Simulation summary

| Crystal | Space group | Case | Functional | Remark | Result |
|---|---|---|---|---|---|
| A-type La₂O₃ | - | Mn_La, charge -1, spin 5/2, about C3v symmetry, nucleus: Mn with 4 O at 2.08 to 2.15 Å, part of the defect and with the most spin | HSE | - | net unpaired spin inside the atomic Voronoi polyhedron 4.663 electrons; l = 0 projected spin population in the atom's PAW sphere 0.030 electrons; PAW-sphere p spin population of the atom 0.040 electrons; d-orbital spin population in the atom's PAW sphere 4.436 electrons |
| W | Im-3m | randomly placed Nb atoms on W sites, 12.0 per 100 lattice sites | LDA on PBEsol geometries | - | density of states at the Fermi level 0.39 states/(eV atom) |
| layered hexagonal AlN co-doped with 8.33 cat% Zn and 8.33 cat% Sn, held flat | - | zero stress, one Al₄₀Zn₄Sn₄N₄₈ special quasirandom structure (SQS) | r²SCAN+rVV10 | not checked against measurements | lattice parameter a 3.325 Å; lattice constant c 4.286 Å |
| freestanding (001)-oriented antipolar Pbca HfO₂ thin film with a thickness of 6 cation layers | - | hkl for a 10.0 × 5.2 × 5.0 Å cell, adsorbate-free, 2 Hf → La substitution + 1 O vacancy per 52 Å² cell, La in cation layer 2 (surface = 1) | r²SCAN+rVV10 | this method missed its lab check; includes a lasting rearrangement of the host | energy of segregation from the slab's innermost layers (negative when energetically favourable) -0.450 eV per La |
| NiAl | Pm-3m | Nb on Al's site | optB86b-vdW on r²SCAN geometries | not checked against measurements | solution energy of Nb relative to bulk Nb and bulk Al 1.48 eV |
| 4H-SiC | P6₃mc | O_C–Mg_Si, 4H polytype, charge -1, spin 1/2, on the hexagonal site of C and the quasi-cubic site of Si, about Cs symmetry, nucleus: Mg with 1 O at 2.05 Å and 3 C at 2.07 to 2.10 Å, part of the defect, 3.42 Å from the atom with the most spin | PBEsol on HSE06 geometries | - | CQ(²⁵Mg) 13.0 MHz; net unpaired spin inside the atomic Voronoi polyhedron 0.004 electrons |
| H-terminated Ge(110) (one H per surface Ge atom) | - | etch step (*Ge)(*GeH)2Ge• + CH2F2(g) → (*Ge)(*GeH)2GeF + CH2F(g) (the dangling bond taking F from CH2F2), 1.36 nm² supercell | HSE06-D3(BJ)//r²SCAN+rVV10 | this method missed its lab check on barriers; semilocal DFT tends to lower or remove radicals' barriers | energy barrier from the adsorbed reactants to the transition state 1.44 eV; transition-state energy relative to the separated reactants 1.26 eV; reverse activation energy relative to the adsorbed products 0.98 eV; overall energy barrier (largest increase from any state to a subsequent one, including desorption) 1.44 eV |
| alpha-Al₂O₃ | - | Y_Al–La_Al, charge +1, spin 1/2, about C1 symmetry, nucleus: O with 3 Al at 1.87 to 1.97 Å, 1 O at 2.12 Å and 1 Y at 2.51 Å, with the most spin | HSE | - | PAW-sphere p spin population of the atom 0.406 electrons |
| ZnO (P63mc) with V on 6.25% of the Zn sites (2.6×10²¹ cm⁻³) | - | periodic array of neutral dopants, at the undoped r2SCAN lattice, no spin-orbit coupling | r²SCAN | not checked against measurements; one dopant per cell can't show mixed charge states | number of free electrons per dopant atom 1 |
| amorphous Ga-Zn-O with Ga:Zn = 2:1 | - | Ga atom (neighbours O at 1.84, 1.85 and 1.91 Å; H at 1.57 Å; nearest metal Zn at 2.96 Å; 1.57 Å from the defect) at interstitial H (charge -1; as H on metal; nearest metals Ga at 1.6 Å, Ga at 2.7 Å, Zn at 2.8 Å, Zn at 3.0 Å and Ga at 3.0 Å) | LAK on r²SCAN geometries | such values missed their lab check; a learned potential made the glass; usually not the lowest form at this charge; includes a lasting rearrangement of the glass | gallium-71 quadrupolar coupling C_Q 22.2 MHz; asymmetry ηQ of the quadrupole coupling tensor 0.49 |
| a-In–Ga–Zn–O with cation ratio In:Ga:Zn = 3:2:1 | - | O atom (bonded to 2 In and 1 Ga; to 2 In and 2 Ga without the defect; 3.73 Å from the defect) at interstitial H (charge -1; as a hydroxyl; nearest metals Ga at 2.3 Å, Ga at 2.5 Å, In at 2.6 Å, In at 3.1 Å and In at 3.2 Å) | r²SCAN | not checked against measurements; a learned potential made the glass; metals trap two of the electrons, and in HSE06 such forms are almost never as stable as charge +1; includes a lasting rearrangement of the glass; without the cell's charged background, about 0.2 eV higher per unit of positive charge; with the core hole its sign may differ | initial-state O 1s core-level binding energy shift relative to the O average in the defect-free film -0.36 eV; initial-state O 1s core-level binding energy shift relative to the same atom in the defect-free structure -0.16 eV |
| Al(CH₃)₃Cl on Al/Ru-terminated RuAl(110) | - | - | r²SCAN+rVV10//rev-vdW-DF2 | the same calculation in rev-vdW-DF2 missed its lab check; some starts fell apart, so it may be short-lived; the slab's lower magnetic state isn't used | formation energy (reference phases: Al(s), CH₄(g), HCl(g), H₂(g)) -0.48 eV |
| a-In–Ga–Zn–O with cation ratio In:Ga:Zn = 1:4:1 | - | O atom (bonded to 3 Ga and 1 Zn; 2.88 Å from the defect) at interstitial H (charge -1; as H on metal; nearest metals Ga at 1.6 Å, Ga at 2.1 Å, In at 3.1 Å, Ga at 3.3 Å and Ga at 3.4 Å) | r²SCAN | such values missed their lab check; a learned potential made the glass; usually not the lowest form at this charge; includes a lasting rearrangement of the glass | ¹⁷O QCC (C_Q) 2.86 MHz; asymmetry ηQ of the quadrupole coupling tensor 0.16 |
| amorphous In₂O₃ | - | 72 In atoms, sample 5, generated by quenching, no defect introduced | HSE06 on r²SCAN geometries | such values missed their lab check, which had only other elements; a learned potential made the glass | average magnitude of the ¹¹⁵In quadrupole coupling constant C_Q over all In atoms 205 MHz; site-averaged magnitude of the ¹¹⁵In NMR quadrupolar coupling C_Q (24 sites with 5 O in the first coordination shell) 215 MHz; site-averaged magnitude of the ¹¹⁵In NMR quadrupolar coupling C_Q (46 sites with 6 O in the first coordination shell) 196 MHz |
| gaseous GeCl3 | - | name: trichlorogermyl radical | G0W0@ωB97X-D3(BJ)//ωB97X-D3(BJ) | not checked against measurements | binding energy of the occupied level numbered 1 from the HOMO, degenerate sets counted once 9.9 eV; binding energy of the occupied level numbered 2 from the HOMO, degenerate sets counted once 12.1 eV; binding energy of the occupied level numbered 3 from the HOMO, degenerate sets counted once 12.3 eV; binding energy of the occupied level numbered 4 from the HOMO, degenerate sets counted once 12.5 eV; binding energy of the occupied level numbered 5 from the HOMO, degenerate sets counted once 12.8 eV; binding energy of the occupied level numbered 6 from the HOMO, degenerate sets counted once 13.2 eV |
| P21/c HfO₂ with 3.12% of the cations replaced by Y and 3.12% by V | - | zero stress, one Hf₃₀YVO₆₄ special quasirandom structure (SQS) | LDA | - | ⟨ε^S⟩, static relative permittivity 18.8; smallest principal component of the clamped static dielectric tensor 14.9; intermediate principal value of the clamped static dielectric tensor 19.7; largest eigenvalue of the static dielectric tensor at fixed strain 21.7 |
| F_i defect in amorphous In-Ga-Zn oxide, cation ratio In:Ga:Zn = 5:1:6 | - | site where it relaxes to a fluoride ion in the -1 charge state, F coordinated to two Zn (2.07, 2.11 Å) and one In (2.19 Å), Fermi level at the CBM, referenced to ½F₂ | DD-PBE0 | a learned potential made the glass; not checked against measurements; one site in one model | defect formation energy, q = -1 -3.52 eV |
| the gas-phase addition VOCl3 + SiH2Cl2 → V(SiH2ClO)Cl4 | - | - | transition-state theory with Eckart tunneling on PBE0-D3(BJ)//ωB97X-D3(BJ) | not checked against measurements; may be far slower at low pressure | log₁₀ of the rate coefficient in cm³ molecule⁻¹ s⁻¹ at 100 °C in the high-pressure limit -30.5; log₁₀ of the rate coefficient in cm³ molecule⁻¹ s⁻¹ at 200 °C in the high-pressure limit -27.2; log₁₀ of the rate coefficient in cm³ molecule⁻¹ s⁻¹ at 300 °C in the high-pressure limit -25.1; log₁₀ of the rate coefficient in cm³ molecule⁻¹ s⁻¹ at 400 °C in the high-pressure limit -23.5 |
| tantalum substituted for tungsten at the (112)[11̄0] symmetrical tilt grain boundary in C11b-structured WSi₂ | - | solute concentration at the boundary of 1 atom/0.82 nm² | GGA-PBEsol | not checked against measurements | Rice-Wang ΔW_sep per solute, most favorable free-surface site on either side of the fracture (< 0 embrittling) 0.43 eV |
| elementary step RuOF₄* → RuF₄* + O* on B-covered Ru(0001) with 23.6 preadsorbed B atoms per nm² | - | 1.02 nm² surface supercell | r²SCAN+rVV10//rev-vdW-DF2 | the same calculation in rev-vdW-DF2 missed its lab check on clean surfaces' barriers; the layer has a lower arrangement that the search missed; the surface itself rearranges; the layer rearranges into a higher form than its reference, and a lower one may exist; the search may have missed a lower arrangement of the layer; further bonds break past the saddle | ETS relative to the gas-phase reactant -5.27 eV |
| a-In–Ga–Zn–O with cation ratio In:Ga:Zn = 2:1:2 | - | In atom (bonded to 5 O; to 4 O without the defect; 2.49 Å from the defect) at an O vacancy (charge +2; the missing O was bonded to 2 In and 1 Ga; nearest metals Ga at 2.0 Å, In at 2.2 Å, In at 2.5 Å, Ga at 3.3 Å and Zn at 3.6 Å) | HSE06 on r²SCAN geometries | such values missed their lab check, which had only other elements; a learned potential made the glass; includes a lasting rearrangement of the glass; the sign means little, as η is near 1 | nuclear quadrupole interaction constant C_Q(¹¹⁵In) 296 MHz |
| WC | P-6m2 | P trapped at a vacancy of W, P next to 3 C and 1 W | r²SCAN | rough, from a coarse k-mesh | trace of the relaxation volume tensor 0.7 Å3 |
| H_i defect in amorphous In-Sn oxide, cation ratio In:Sn = 9:1 | - | 153-atom cell, configuration 2 | HSE | a learned potential made the glass; the activation energy is too high, to judge by measurements on In-Ga-Zn oxides | long-range migration barrier from the lowest-energy site, charge state +1 1.08 eV |
| threefold-coordinated As with a dangling bond, bonded to one As, one Ga and one In, near the interface of Al₂O₃ on the As-terminated In₀.₅Ga₀.₅As(001) surface | - | 1.3 Å into the In0.5Ga0.5As from interface 1, the upper As-terminated (001) face of In0.5Ga0.5As against Al2O3, total charge -1, reaction: As-H + H in a bond of the channel → bare As + H2 | r²SCAN | one path at one site in one model; an end point may not be fully relaxed; may include a change elsewhere in the stack; the path dips below its start; the reactants have a lower arrangement; the products have a lower arrangement; only H's modes are counted; not checked against measurements | ΔE_ZPE‡ (forward, H) -0.091 eV; ZPE correction to Ea,fwd with D in place of H -0.064 eV; zero-point shift of the backward barrier, protium -0.120 eV; zero-point correction to the reverse barrier with deuterium -0.085 eV; ZPE correction to the reaction energy (H) 0.029 eV; ZPE(final state) − ZPE(initial state), D isotope 0.021 eV |
| TiN | Fm3̄m | cleavage through a sheet of interstitial H in the (100) plane, 1 H per 4 primitive 2D cells (2.79 nm⁻²), neutral cell, cleavage plane between layers 2.12 Å apart, both faces expose Ti and N | r²SCAN | - | unrelaxed separation energy at an opening displacement of 0.25 Å 0.425 J m-2; unrelaxed separation energy at an opening displacement of 0.36 Å 0.724 J m-2; unrelaxed separation energy at an opening displacement of 0.45 Å 0.971 J m-2; unrelaxed separation energy at an opening displacement of 0.65 Å 1.469 J m-2; unrelaxed separation energy at an opening displacement of 0.9 Å 1.942 J m-2; unrelaxed separation energy at an opening displacement of 1.4 Å 2.488 J m-2 |
| single interstitial Pt atom in a-TiSi | - | largest interstitial voids as initial sites, relaxed, arithmetic mean over sites | r²SCAN | a learned potential made the glass | atoms-in-molecules (AIM) charge on Pt at the saddle of the easiest diffusion jump -1.94 e; Bader volume of Pt at the transition state of the easiest hop 23.0 Å3; magnetic moment on Pt at the transition state for the lowest-energy-barrier hop 0 μB; minimum Pt–neighbour separation at the saddle point of the most facile hop 2.36 Å |
| vacant Ga site near the interface of pseudomorphic Al₀.₅Ga₀.₅N on GaN(0001) | - | 1.0 Å inside GaN from its Ga-polar (0001) interface with Al₀.₅Ga₀.₅N (interface 1), bonded to 4 N | HISS | one site in one model; the defect moves or rebonds away from this site; includes a wider rearrangement of the stack; the same calculation in HSE06 missed its lab check | +3/0 CTL relative to the GaN VBM 0.98 eV |
| GaP | F4̄3m | recoiling P atom, individual trajectory, 144-atom cell, T = 0 K, struck atom bound to 4 Ga atoms and given 11.9 eV of kinetic energy, directed about 3° from [111] and 68° from the direction of a bonding partner, Ga atom 4.0 Å forward along the recoil axis at a lateral offset of 2.0 Å | HSE06 on r²SCAN geometries | not checked against measurements | max. PE over trajectory frames (perfect lattice taken as zero) 10.58 eV |
| anatase TiO₂(001) ALD starting surface with 4.7 terminal hydroxyls (OH) per nm² | - | reaction O-H* + Si2Cl6 → O-Si(SiCl3)Cl2* + HCl (first ligand exchange; SiCl3 = trichlorosilyl), surface cell area 1.28 nm² | HSE06-D3(BJ)//r²SCAN+rVV10 | r2SCAN+rVV10 missed its lab check on barriers; other bonds change too; the path ends above the lowest product, and the step's own rise may be far lower; the saddle may be that of another motion | overall energy barrier including desorption (largest rise from any state to a later one) 0.58 eV |
| wurtzite-structured AlN(0001) thin film with ruthenium (0001) top and bottom electrodes shorted together | - | 8 cation planes thick, hcp Ru strained to fit the film, abrupt single-domain model, with 1 N added for each outermost cation at its top interface, polarized toward the top interface | r²SCAN+rVV10 | the same calculation in HSE06 missed its lab check | Φn (P pointing away from the interface) 3.13 eV; Φn (P pointing toward the interface) 3.22 eV; Schottky barrier for holes ΦBp (P away from the contact) 1.80 eV; hole Schottky barrier height with polarization pointing toward the interface 1.71 eV |
| bare Ge(001)-(2×1) surface, biaxial strain −3.0% | - | neutral Se atom on Ge's site, surface cell area 1.20 nm² | r²SCAN+rVV10 | - | average Se–host bond length in the topmost atomic layer 2.54 Å; d_mean of the Se–host bonds, Se in the 2nd atomic layer 2.55 Å; average Se bond length to host neighbours, layer 3 (between dimer rows) 2.63 Å; mean Se–host bond length in the third atomic layer (under a dimer row) 2.54 Å; average Se–host bond length, fourth atomic layer, between dimer rows 2.59 Å; average Se–host bond length for Se in the sixth atomic layer 2.58 Å |
| a Ga vacancy near the interface of HfO2 on GaAs(110) | - | 7.1 Å into the GaAs from interface 2, the lower (110) face of GaAs against HfO2, at a site bonded to 4 As | HISS | one site in one model; the same calculation in HSE06 missed its lab check | effective correlation energy U for defect charge q = -2 0.31 eV |